Compound & Symmetry & System & Method & Remark & Result \\
\hline
LaInH6 & R-3m & on the lattice of LaRhH6 & WC & - & density of states within about 0.2 eV of the Fermi level 0.109 states/eV per atom \\
CaSiS$_3$ & Pm$\bar{3}$m & - & GAM & - & density of states within about 0.2 eV of the Fermi level 0.395 states/eV per atom; shear modulus (Hill average) 37.86 GPa; Young's modulus (Hill average) 96.38 GPa; elastic constant C11 114.1 GPa; elastic constant C12 49.07 GPa; elastic constant C44 41.89 GPa \\
Pb$_2$NbTaO$_6$ & P4/mmm & - & r²SCAN & - & density of states within about 0.2 eV of the Fermi level 0.416 states/eV per atom \\
Ag$_2$Cu$_3$CoSn$_2$ & Pm & at 4 GPa & r²SCAN & - & density of states within about 0.2 eV of the Fermi level 0.468 states/eV per atom \\
Ta$_2$TiMoSi$_4$ & Pmm2 & +1% uniaxial strain along [010] & LDA & - & density of states within about 0.2 eV of the Fermi level 0.434 states/eV per atom; energy relative to the unstrained cell 1.114 meV/atom; uniaxial stress, positive in tension 2.236 GPa \\
Zr$_2$Ti$_2$IrCu & P4/mmm & - & LDA & - & density of states within about 0.2 eV of the Fermi level 0.618 states/eV per atom \\
V7Co & Im-3m & - & r²SCAN-L & - & density of states within about 0.2 eV of the Fermi level 1.311 states/eV per atom \\
Pb$_2$HgS$_3$ & I4/mmm & - & LDA & - & density of states within about 0.2 eV of the Fermi level 0.142 states/eV per atom \\
Fe$_4$Ti$_3$Si & Im$\bar{3}$m & at 10 GPa & mBEEF & - & density of states within about 0.2 eV of the Fermi level 0.096 states/eV per atom \\
MgCuSn$_2$ & Cmcm & - & LDA & - & density of states within about 0.2 eV of the Fermi level 0.372 states/eV per atom \\
BeZnPb$_2$As$_4$ & I$\bar{4}$2m & - & HSE & - & density of states within about 0.2 eV of the Fermi level 0.025 states/eV per atom \\
LaCrSi & P4/nmm & - & LDA & doubtful: the run may have ended in a false, metastable or unconverged electronic or spin state & density of states within about 0.2 eV of the Fermi level 1.586 states/eV per atom; largest spin moment on one atom 0.000 μB \\
Y$_4$PdCu$_2$Zn & R$\bar{3}$m & - & r²SCAN & - & density of states within about 0.2 eV of the Fermi level 0.553 states/eV per atom; shear modulus (Hill average) 36.55 GPa; Young's modulus (Hill average) 94.73 GPa; elastic constant C11 125.5 GPa; elastic constant C12 54.40 GPa; elastic constant C13 52.07 GPa \\
MnAu$_4$Mg$_3$ & I4/mmm & +2.25% biaxial strain in the (001) plane & GGA-PBEsol & - & density of states within about 0.2 eV of the Fermi level 0.359 states/eV per atom; spin polarisation near the Fermi level -17.82 %; largest spin moment on one atom 3.826 μB; energy relative to the unstrained cell 4.583 meV/atom; mean in-plane stress, positive in tension 1.526 GPa \\
MoIr2Co & Ama2 & +3% uniaxial strain along [100] & r²SCAN & - & density of states within about 0.2 eV of the Fermi level 0.547 states/eV per atom; spin polarisation near the Fermi level 1.57 %; largest spin moment on one atom 1.625 μB; energy relative to the unstrained cell 17.84 meV/atom; uniaxial stress, positive in tension 13.78 GPa \\
KVHFCl$_2$ & Pmmm & - & GGA-PBEsol & - & density of states within about 0.2 eV of the Fermi level 0.464 states/eV per atom; spin polarisation near the Fermi level 100 %; largest spin moment on one atom 1.791 μB \\